formula & space group & functional & lowest zone-centre optic mode frequency (negative when imaginary) [cm⁻¹] \\
\hline
Rb3SeO4F & I4/mcm & SevenNet-0 (machine-learned potential) & 40.76 \\